Calculated properties

Compound	Space group	Case	Theory	Remark	Result
additional F atom in a-Ir45Ta55	-	single cell, bottleneck of the minimum-barrier percolating pathway, d(Ta) = 2.06, 2.07, 2.10, 2.43 Å, no zero-point correction	RPBE on rescaled r2SCAN geometries	not checked against measurements; the search's rougher settings may have chosen the wrong site or path; an unconverged hop may be higher; for H in metallic glasses such barriers are mostly above the measured ones; a learned potential made the glass	activation energy of permeation (per atom, from F2 gas) -0.26 eV
amorphous InZnO_x (In/Zn = 1/1)	-	Zn atom (bonded to 4 O; 3.99 Å from the defect) at interstitial H (charge -1; as H on metal; nearest metals Zn at 1.6 Å, Zn at 1.6 Å, In at 2.9 Å, In at 2.9 Å and In at 3.2 Å)	r2SCAN meta-GGA	such values missed their lab check; a learned potential made the glass; usually not the lowest form at this charge; includes a lasting rearrangement of the glass	quadrupole coupling C_Q of ⁶⁷Zn 24.4 MHz; field-gradient asymmetry η 0.77
antiferrodistortive SrTiO3	-	Zn on the Ti site, overall spin moment 1 μB when the defect charge is -1, 0 μB when it is -2	DD-r2SCAN	one charge is never the lowest (negative U); depends on the cell's size; may include a distortion of the host itself; such values missed their lab check	effective phonon energy (charge -1, along the -1/-2 configuration coordinate) 25 meV; relaxation energy (charge -2, from the geometry of charge -1) 1.42 eV; Huang Rhys factor (charge -2, from the geometry of charge -1) 45; effective phonon energy (charge -2, along the -1/-2 configuration coordinate) 27 meV; emission width at 0 K (electron capture at charge -1) 0.57 eV
fluorinated monoclinic-phase HfO2(001), 7.6 bridging F per nm², after adsorbing 5.7 HF per nm²	-	removal of one surface atom as H2O(g), surface unit cell of 1.05 nm²	HSE06//r2SCAN+rVV10	not checked against measurements; a rebuilt layer, which a real surface needn't reach; an upper bound; the starting surface has a lower form	removal energy (at the easiest site found, with any ligands taken from the surface) 0.74 eV
InGaZnO4	P2/m	Au on Ga's site, Ga and Zn ordered in rows, charge -1, spin 1/2, about Cs symmetry, nucleus: Ga with 5 O at 1.91 to 1.97 Å, 3.12 Å from the atom with the most spin	DD-PBE0 on HSE06 geometries	the isotropic part lacks core polarization	isotropic ⁶⁹Ga hyperfine coupling a -23.8 MHz; axial ⁶⁹Ga hyperfine coupling b (A∥ = a + 2b) 0.58 MHz
gaseous Al(NH2)2	-	name: diamidoaluminium	binary-encounter-Bethe (BEB) theory on Hartree-Fock orbitals with an ωB97M-V threshold	this method missed its lab check	peak total electron-impact ionization cross section 8.40 Å²
Ni3Si	Pm-3m	Be on the Si site, rich limits from the elemental reference phases or the onset of spontaneous vacancy formation, neglecting secondary compound phases	r2SCAN meta-GGA	not checked against measurements	solution energy (Ni-rich, Be from bulk Be) -0.60 eV; solution energy (Si-rich, Be from bulk Be) 1.14 eV
gaseous Cu(acac)(py)	-	name: (acetylacetonato)(pyridine)copper	binary-encounter-Bethe (BEB) theory on Hartree-Fock orbitals with an ωB97M-V threshold	not checked against measurements; its ionization threshold is unsure	electron-impact ionization rate coefficient (Maxwellian electrons, kT = 2 eV) 9.7e-16 m³/s; electron-impact ionization rate coefficient (Maxwellian electrons, kT = 3 eV) 6e-15 m³/s; electron-impact ionization rate coefficient (Maxwellian electrons, kT = 5 eV) 3.4e-14 m³/s; electron-impact ionization rate coefficient (Maxwellian electrons, kT = 10 eV) 1.8e-13 m³/s
(001) facet of monoclinic ZrO2 hydroxylated to 7.5 bridging OH sites per nm²	-	band of the antisymmetric Zr-O stretch of OH bonded to two Zr (2 modes per cell) at the reacting site after the step O-H* + HfCl4 → O-HfCl3* + HCl, 1.1 nm² supercell	DFT (PBEsol)	not checked against measurements; the product may have lower forms; less sure, as it couples to atoms that were held; rough, from few k-points	infrared intensity (per cell, summed over both in-plane directions) 1200 km/mol
SiH2Cl2* → SiHCl2* + H*, Ni/Si-terminated NiSi(111), 1.3 iPr-amd nm⁻² precoverage	-	1.54 nm² cell, iPr-amd: N,N'-diisopropylacetamidinate	rev-vdW-DF2	this method missed its lab check on clean surfaces' barriers; the saddle is mainly another motion than the bond's breaking; the clean surface's cell may differ in width	energy of the transition state less that on the clean surface, both relative to the gas -0.11 eV
(101) facet of SiO2 in the α-cristobalite phase capped with 4.9 Cl per nm²	-	O atom (in O3; bonded to O, and to Si of the surface) of reacted O3 (turned into ClO3 (with Cl from the slab, on Si)), surface concentration Γ = 0.61 nm⁻²	HSE06 ΔSCF on r2SCAN+rVV10 geometries	not checked against measurements; other products may be lower; less sure, as electrons probably drifted into a level that the hole pulls down	core-level O 1s binding-energy shift (relative to O bonded to O in gaseous O3) -3.26 eV
Zn/Zr co-doped zinc-blende Al0.75Sc0.25N (2.08% Zn and 2.08% Zr, as fractions of cation sites)	-	cell and ions relaxed to zero stress, single Al34Sc12ZrZnN48 SQS cell	DFT (PBEsol)	not checked against measurements	energy relative to the wurtzite phase 99.1 meV per formula unit
interstitial H near the interface of orthorhombic HfO2(100) on amorphous Al2O3	-	0.2 Å into the amorphous Al2O3 from interface 1, bonded to 1 O at charge +1, bonded to 2 Al at charge -1	HISS	one site in one model; a metastable level in HSE06; the H stays a proton, with its electrons on the stack's own atoms; its depth differs with its charge; the same calculation in HSE06 missed its lab check	transition level above valence band of orthorhombic HfO2 (0/-1) 3.23 eV
reaction Al(MeCp)I2* → AlI2* + (MeCp)* on Al-terminated D023-ZrAl3(110)	-	-	r2SCAN+rVV10//rev-vdW-DF2	this method puts whole depositions too far uphill	reaction energy (each species adsorbed separately) -0.12 eV
gaseous Pt(MeCp)Me2(NH2)	-	name: amidodimethyl(methylcyclopentadienyl)platinum	ωB97X-D3(BJ)	-	MeCp-Pt-N angle 124 degrees
gas-phase DEA pathway of GaCl2(NC4H8) with GaCl2⁻ as the ionic fragment and NC4H8 as the neutral fragment	-	ligand: pyrrolidino	CCSD(T)//ωB97X-D3(BJ)	not checked against measurements	thermochemical threshold energy at 0 K 0.19 eV